First-principles data

When the (11-20) surface plane of ZrPdAg in P63/mmc, #194 (7.1 Å thick layer) is calculated with hybrid DFT (HSE06) (remark: doubtful), the N(E) within ~0.2 eV of EF is 0.818 states/eV per atom.